Simulation summary

Calculations on a surface Zn atom (bonded to 3 O, and to S of the adsorbate; 1.3 Å below the adsorbate-free surface's top heavy atom; one of 2 alike) beside the adsorbed product of the step OH* + EtSH → SEt* + H2O on hydroxylated wz-ZnO(0001) (5.6 μ-OH nm⁻²) (adsorption density 0.92 nm⁻²) with r2SCAN on r2SCAN+rVV10 geometries (remark: the slab has an unscreened polarization field; the product may have lower forms) yield an initial-state Bader charge of Zn (no core hole) of 1.18 e and an atoms-in-molecules (AIM) charge on Zn with the core vacancy present and its charge counted of 1.72 e.